hcp Fe (P63/mmc); PBEsol; DOS within ~0.2 eV of E$_F$ 1.175 states/eV per atom; Fermi-surface average of v$_F$ 3.710 10⁵ m/s
1T-PtSe$_2$, +1.5% biaxial strain in the (0001) plane; PBE; DOS within ~0.2 eV of E$_F$ 0.233 states/eV per atom; Fermi-surface average of v$_F$ 4.845 10⁵ m/s
Co$_2$PCl (R3m), at 4 GPa; rev-vdW-DF2; DOS within ~0.2 eV of E$_F$ 0.470 states/eV per atom; Fermi-surface average of v$_F$ 2.637 10⁵ m/s; near-E$_F$ spin polarization -15.97 %; largest single-site spin moment (m$_{max}$) 1.480 Bohr magnetons
Al$_3$NiW (I4mm), at 10 GPa; PW91; DOS within ~0.2 eV of E$_F$ 0.615 states/eV per atom
IrLaGe$_3$ (I4mm), +1% biaxial strain in the (001) plane; r2SCAN+rVV10; DOS within ~0.2 eV of E$_F$ 0.301 states/eV per atom
tetragonal Be2RuPt (P4/mmm, no. 123); PW91; DOS within ~0.2 eV of E$_F$ 0.622 states/eV per atom; Fermi-surface average of v$_F$ 4.778 10⁵ m/s
Al$_2$NbTi (Pmmm); TPSS; DOS within ~0.2 eV of E$_F$ 0.638 states/eV per atom; Fermi-surface average of v$_F$ 3.972 10⁵ m/s
Co$_2$EuSi$_2$ (I4/mmm), -3% biaxial strain in the (001) plane, other dimensions held; PBE (remark: doubtful); DOS within ~0.2 eV of E$_F$ 0.918 states/eV per atom; near-E$_F$ spin polarization 49.02 %